Calculated properties

* B6P4SbAs (space group C222): MACE-MPA-0 (machine-learned potential) B0 158 GPa